First-principles data

| Compound | Space group | System | Theory | Remark | Result |
|---|---|---|---|---|---|
| BaPt2Zn4 | - | (100) film, around 8 Å in thickness, indices relative to the ordered structure's axes, outermost Zn exchanged for Ga | HSEsol | - | density of states within about 0.2 eV of the Fermi level 0.299 states/eV per atom |
| Sr2P | R-3m, #166 | - | vdW-DF3-opt1 | - | density of states within about 0.2 eV of the Fermi level 0.525 states/eV per atom; mean Fermi velocity 3.393 10⁵ m/s |
| ScNi | - | (110) film, about 9 Å thick, with Cu for the outermost Ni | r2SCAN meta-GGA | - | density of states within about 0.2 eV of the Fermi level 0.934 states/eV per atom |
| Ge3Te4 | - | (001) film, thickness ≈ 12 Å, S substituted for the outermost Te | TM | doubtful | density of states within about 0.2 eV of the Fermi level 0.363 states/eV per atom |
| Ag4Cu | P4/nmm, #129 | (001) surface, film 19.1 angstroms in thickness | HSE06 hybrid DFT | - | density of states within about 0.2 eV of the Fermi level 0.235 states/eV per atom |
| CaNi2Cu4 | I4/mmm, #139 | - | HSE12 | - | density of states within about 0.2 eV of the Fermi level 0.281 states/eV per atom |
| MgSc2Hf | P4/mmm | (110) surface, 11.3 Å film | r2SCAN meta-GGA | - | density of states within about 0.2 eV of the Fermi level 1.256 states/eV per atom |
| Zr6InC | R-3, #148 | (11-20) surface, film 4.3 angstroms in thickness | DFT (PBEsol) | - | density of states within about 0.2 eV of the Fermi level 1.034 states/eV per atom |
| Hf2MoPd | Fm-3m, #225 | (110) surface, film 11.5 angstroms in thickness | DFT (PBEsol) | - | density of states within about 0.2 eV of the Fermi level 0.726 states/eV per atom |
| MgTi2C | P6_3/mmc, #194 | (10-10) surface, film 13.3 angstroms in thickness | DFT (PBEsol) | - | density of states within about 0.2 eV of the Fermi level 0.772 states/eV per atom |
| Ti2NbSi6 | C222, #21 | (001) surface, film 6.6 angstroms in thickness | r2SCAN meta-GGA | - | density of states within about 0.2 eV of the Fermi level 0.894 states/eV per atom |
| MgNd2Ni2 | P4/mbm, #127 | - | r2SCAN meta-GGA | - | density of states within about 0.2 eV of the Fermi level 0.932 states/eV per atom; spin polarisation near the Fermi level 28.62 %; largest spin moment on one atom 3.200 μB |
| Sc2C | P-3m1 | (10-10) surface, 8.5 Å film | WC | - | density of states within about 0.2 eV of the Fermi level 1.170 states/eV per atom |
| CaNiPN | P4/nmm | (100) surface, 10.9 Å film | DFT-LDA | - | density of states within about 0.2 eV of the Fermi level 0.380 states/eV per atom |
| TiNbGe | P-62m, #189 | (10-10) surface, film 17.8 angstroms in thickness | DFT (PBEsol) | - | density of states within about 0.2 eV of the Fermi level 0.685 states/eV per atom |
| Zr3Pt3ZnAl2 | - | (010) film, about 12 Å thick ({10-10} on the underlying hexagonal axes) | HISS+SOC | - | density of states within about 0.2 eV of the Fermi level 0.421 states/eV per atom |
| V2Rh3 | Immm, #71 | (110) surface, film 8.6 angstroms in thickness | r2SCAN meta-GGA | - | density of states within about 0.2 eV of the Fermi level 1.107 states/eV per atom |
| TiPdNiAu | I-4m2 | (100) surface, 7.7 Å film | HSE06 hybrid DFT | - | density of states within about 0.2 eV of the Fermi level 0.549 states/eV per atom |
| AuAg5Zn6 | C2/m | (100) surface, 6.8 Å film | r2SCAN meta-GGA | doubtful: the k-mesh, or the interpolation on it, may be too coarse | density of states within about 0.2 eV of the Fermi level 0.374 states/eV per atom |
| SbAs2Se6 | C2/c, #15 | (010) surface, film 10.4 angstroms in thickness | HSE06 hybrid DFT | - | density of states within about 0.2 eV of the Fermi level 0.282 states/eV per atom |
| Sr2Cu | Pnma, #62 | (010) surface, film 8.6 angstroms in thickness | DFT (PBEsol) | - | density of states within about 0.2 eV of the Fermi level 0.841 states/eV per atom |
| V3Mo | Cmcm, #63 | (001) surface, film 8.6 angstroms in thickness | DFT-LDA | - | density of states within about 0.2 eV of the Fermi level 1.207 states/eV per atom |
| MgAg8In2 | C2/m, #12 | (001) surface, film 12.6 angstroms in thickness | MS-PBEl | doubtful | density of states within about 0.2 eV of the Fermi level 0.318 states/eV per atom |
| SrCaNb2O6 | I-42m, #121 | (100) surface, film 11.2 angstroms in thickness | r2SCAN+rVV10 | - | density of states within about 0.2 eV of the Fermi level 0.375 states/eV per atom |
| Ti3Nb2Ru5 | P2/m, #10 | - | HISS | - | density of states within about 0.2 eV of the Fermi level 0.338 states/eV per atom |
| ZrPdAg | I4mm | - | HSE06 hybrid DFT | - | density of states within about 0.2 eV of the Fermi level 0.334 states/eV per atom; mean Fermi velocity 5.982 10⁵ m/s |
| WMnFeAl | F-43m | (110) surface, 4.1 Å film | SOGGA | - | density of states within about 0.2 eV of the Fermi level 1.153 states/eV per atom; spin polarisation near the Fermi level -17.30 %; largest spin moment on one atom 1.765 μB |
| Zr2B | R3m, #160 | (11-20) surface, film 4.8 angstroms in thickness | DFT (PBEsol) | doubtful: the cells may differ in a second way, such as a distortion that only some of them made, so their differences needn't come from the stated change | density of states within about 0.2 eV of the Fermi level 1.145 states/eV per atom |
| BaPtGa | P2_13, #198 | (001) surface, film 6.8 angstroms in thickness | TM | - | density of states within about 0.2 eV of the Fermi level 0.419 states/eV per atom |
| RuCoNi2 | R-3m, #166 | (11-20) surface, film 7.6 angstroms in thickness | optB86b-vdW | - | density of states within about 0.2 eV of the Fermi level 1.582 states/eV per atom; spin polarisation near the Fermi level -37.23 %; largest spin moment on one atom 1.861 μB |
| PtPd5GeSi2 | Amm2, #38 | (010) surface, film 11.2 angstroms in thickness | DFT (PBEsol) | - | density of states within about 0.2 eV of the Fermi level 0.265 states/eV per atom |
| LaNiGeN | P4/nmm, #129 | (100) surface, film 5.7 angstroms in thickness | r2SCAN meta-GGA | - | density of states within about 0.2 eV of the Fermi level 0.475 states/eV per atom |